Task: estimate the rev-vdW-DF2 result for the elementary step SiH2Cl2* → SiH2Cl* + Cl* on NiSi(111) (Ni/Si termination, CO precoverage 8.6 nm⁻²) (simulation cell of 1.16 nm² in the surface plane) (remark: not checked against measurements; the surface itself rearranges; the layer rearranges into a higher form than its reference, and a lower one may exist).
Answer: surface reaction energy ΔE, each adsorbate in its own cell -0.25 eV

Q: What does rev-vdW-DF2 give for the decomposition of surface-bound CH2CH to surface-bound CH2 and CH on aluminum-terminated Ni2Al3(10-11) (remark: not checked against measurements)?
A: The surface reaction energy ΔE, each adsorbate in its own cell is -1.19 eV.

Q: What does r2SCAN+rVV10//rev-vdW-DF2 give for the reaction Ru(dmbd)(CO)* → Ru(CO)* + dmbd* on Al/Ru-terminated RuAl(110) (dmbd: 2,3-dimethylbutadiene) (remark: this method puts whole depositions too far uphill; the slab's lower magnetic state isn't used)?
A: The surface reaction energy ΔE, each adsorbate in its own cell is 0.65 eV.

Task: estimate the rev-vdW-DF2 result for the reaction Hf(CH3O)(MeCp)2(CH3)* → Hf(CH3O)(MeCp)(CH3)* + (MeCp)* on Si-terminated HfSi(210) (axes b < c < a) (remark: this method puts whole depositions too far uphill).
Answer: surface reaction energy ΔE, each adsorbate in its own cell -1.18 eV

Task: estimate the r2SCAN+rVV10//rev-vdW-DF2 result for the decomposition of surface-bound Al(CH2CHCH2)(CH3) to surface-bound Al(CH2CHCH2) and CH3 on aluminum-terminated NiAl(100) (remark: this method puts whole depositions too far uphill).
Answer: surface reaction energy ΔE, each adsorbate in its own cell -0.62 eV

Q: What does r2SCAN+rVV10 give for the etch step (*Si)(*SiH)2Si• + IF5(g) → (*Si)(*SiH)2SiF + IF4(g) (the dangling bond taking F from IF5) on Si(110), with one H on each top Si atom (1.25 nm² cell) (remark: not checked against measurements; a state is metallic, and so sensitive to the k-mesh)?
A: The reaction energy from separated reactants to adsorbed products is -2.21 eV and the energy required to desorb the volatile reaction product is 0.52 eV.

Task: estimate the ωB97M-V//r2SCAN+rVV10 result for the reaction H* + H* → H2(g) (recombinative desorption) at two bonded surface atoms (B-H and N-H) on otherwise bare GaN(10-10) (1.32 nm² slab cell) (remark: not checked against measurements).
Answer: reaction energy ΔE_r to the isolated products 0.79 eV, energy of reaction to the adsorbed products (desorption not included) 0.68 eV and E_des (product) 0.11 eV

Task: estimate the rev-vdW-DF2//r2SCAN+rVV10 result for the reaction H* + H* → H2(g) (recombinative desorption) at two bonded surface atoms (Ga-H and N-H) on otherwise clean GaN(10-10) slab with a single Sc atom in the nearest like top site that has no bond to the site (1.32 nm² slab cell) (remark: not checked against measurements).
Answer: reaction energy ΔE_r to the isolated products 1.78 eV, energy of reaction to the adsorbed products (desorption not included) 1.53 eV and E_des (product) 0.25 eV

Q: What does RPBE//rev-vdW-DF2 give for Zr(C2H5)F3* → ZrF3* + C2H5* on aluminum-terminated D0₂₃-phase ZrAl3(110) (remark: this method puts whole depositions too far uphill)?
A: The surface reaction energy ΔE, each adsorbate in its own cell is 0.19 eV.

Q: What does rev-vdW-DF2 give for the reaction CH2CHCHC* → CHCHCHC* + H* on Rh(100) (remark: not checked against measurements)?
A: The surface reaction energy ΔE, each adsorbate in its own cell is -0.16 eV.

Q: What does HSE06-D3(BJ)//r2SCAN+rVV10 give for the etch step (*Ge)3GeH + H(g) → (*Ge)2GeH2 + *Ge• (H• breaking the Ge-Ge back bond) on Ge(111) with a single hydrogen atom chemisorbed on each first-layer germanium atom (periodic slab with a lateral area of 1.25 nm²) (remark: not checked against measurements)?
A: The reaction energy from separated reactants to product is -0.74 eV.

Task: estimate the r2SCAN+rVV10 result for the reaction O-H* + O-HfCl3* → (O)2HfCl2* + HCl (later ligand exchange; following O-H* + HfCl4 → O-HfCl3* + HCl; the grafted Hf is bonded to one O and two OH of the surface) on hydroxylated α-Al2O3(0001), with 15.3 bridging OH per nm² (1.37 nm² cell) (remark: not checked against measurements).
Answer: reaction energy to the separated products at the best site found 1.58 eV

Task: estimate the r2SCAN+rVV10//rev-vdW-DF2 result for dissociation of adsorbed cyclo[C(CH2O)CHCHCHCH] into cyclo[C(CHO)CHCHCHCH]* and H* on Ir(100) (remark: not checked against measurements).
Answer: surface reaction energy ΔE, each adsorbate in its own cell -0.11 eV

Task: estimate the rev-vdW-DF2//r2SCAN+rVV10 result for the reaction O-H* + GeCl4 → O-GeCl3* + HCl (first ligand exchange) on hydroxylated monoclinic HfO2 (-111) with terminal and bridging OH densities of 2.3 and 2.3 nm⁻² respectively (periodic cell with a 1.31 nm² cross section) (remark: not checked against measurements; other bonds change too).
Answer: E_rxn (non-interacting reactants to non-interacting products) -0.21 eV, reaction energy from isolated reactants to adsorbed products (before desorption) -0.81 eV and energy cost of releasing the product molecule from the surface into the gas phase 0.59 eV

Q: What does r2SCAN+rVV10 give for the reaction Al-O + H2 → Al-H + H-O of one molecule with one Al-O bond in Al3O3N with an amorphous structure (single site selected for low E_TS, d(Al–O) = 1.74 Å, attacked Al bonded to 3 O + 1 N, leaving O to 3 Al, ∠Al–O–Al = 117° and 126° from this bond) (remark: this method missed its lab check on reaction energies; a learned potential made the glass; other bonds change too; the search is unsure in glasses with a metal; the attacked bond doesn't fully break)?
A: The product-state energy with the free molecule plus empty glass as the zero of energy (negative = more stable) is 1.04 eV.

Q: What does rev-vdW-DF2 give for the reaction Hf(N(CH3)2)3(NH2)(Cp)* → Hf(N(CH3)2)3Cp(NH)* + H* on Hf/N-terminated HfN(100) (remark: this method puts whole depositions too far uphill)?
A: The surface reaction energy ΔE, each adsorbate in its own cell is -0.77 eV.

Task: estimate the optB88-vdW//rev-vdW-DF2 result for the surface dissociation step CH3CH2CH2CH2* + * → CH3CH2CH2CH* + H* on Co/Si-terminated CoSi2(110) (remark: not checked against measurements).
Answer: surface reaction energy ΔE, each adsorbate in its own cell 0.06 eV

Task: estimate the RPBE//rev-vdW-DF2 result for the reaction Pt(CO)* → Pt* + CO* on Si-terminated PtSi(011) (axes b < a < c) precovered with 5.1 Cl per nm² (simulation cell of 1.58 nm² in the surface plane) (remark: this method puts whole depositions too far uphill; the surface itself rearranges).
Answer: surface reaction energy ΔE, each adsorbate in its own cell 1.60 eV

Q: What does rev-vdW-DF2 give for the reaction CHCN* → CH* + CN* on Al/Cu-terminated η2-CuAl(001) (axes b < c < a) (remark: not checked against measurements)?
A: The surface reaction energy ΔE, each adsorbate in its own cell is 0.65 eV.

Task: estimate the r2SCAN+rVV10//rev-vdW-DF2 result for SiH3CH3(ads) → CH3(ads) + SiH3(ads) on the Si-terminated (110) surface of Mo3Si at a PF3 precoverage of 3.7 nm⁻² (simulation cell of 1.35 nm² in the surface plane) (remark: not checked against measurements; the layer rearranges into a higher form than its reference, and a lower one may exist).
Answer: surface reaction energy ΔE, each adsorbate in its own cell 0.38 eV

Task: estimate the RPBE//r2SCAN+rVV10 result for the reaction WF5* → WF4* + F* (further dissociation; following WF6 → WF5* + F*; the grafted W is bonded to one Pt of the surface) on bare Pt(111) facet (1.07 nm² slab cell) (remark: not checked against measurements; its electronic state is in doubt).
Answer: reaction energy 0.99 eV

Task: estimate the HSE06-D3(BJ)//r2SCAN+rVV10 result for the ligand transfer F* + Al(NMe2)3 → NMe2* + AlF(NMe2)2, which hands NMe2 to the added Al atom (originally bonded to 5 F) on α-AlF3(01-12) with one added AlF3 unit (1.92 nm² cell) (remark: not checked against measurements; the product has a lower form).
Answer: reaction energy from the deepest bound state found to the separated products 2.85 eV

Task: estimate the r2SCAN+rVV10//rev-vdW-DF2 result for SiH2I2(a) → SiHI2(a) + H(a) on Si-terminated TaSi2(10-12) predosed to a coverage of 7.9 Br atoms/nm² (simulation cell of 1.53 nm² in the surface plane) (remark: not checked against measurements; the surface itself rearranges; an adsorbed state may be short-lived; it may split as it lands; the layer has a lower arrangement that the search missed; may include a further rebuilding of the surface).
Answer: surface reaction energy ΔE, each adsorbate in its own cell 0.51 eV

Q: What does HSE06-D3(BJ)//r2SCAN+rVV10 give for the etch step *TiF2 + *O + HF(g) + H2O(g) → *TiF2-F + *O-H + H2O(g), where F is shared with Ti (HF splitting its H-F bond over TiF2 and O, with H2O as the proton's relay) on fluorinated anatase TiO2(101), with 5.2 terminal F and 5.2 bridging F per nm² (1.16 nm² cell) (remark: not checked against measurements; the product is barely a minimum)?
A: The reaction energy from the separated reactants to the adsorbed products, before desorption is 0.06 eV and the reaction energy of the product desorption step is 0.69 eV.